compound  system  functional  remark  intensity-weighted harmonic frequency ΣI_iω_i/ΣI_i [1/cm]
α-cristobalite SiO2(101) with 4.9 NH2 per nm²  band of the C-C stretch of CH3 bonded to C (mixed with the N-C stretch of CH3 bonded to N; the higher in wavenumber of 2 such; 2 modes per cell) at the reacting site after the step N-H* + Hf(NEtMe)4 → N-Hf(NEtMe)3* + HNEtMe, 1.6 nm² cell  r2SCAN+rVV10  such values missed their lab check in r2SCAN+rVV10; one of several forms of this termination; the product may have lower forms  1022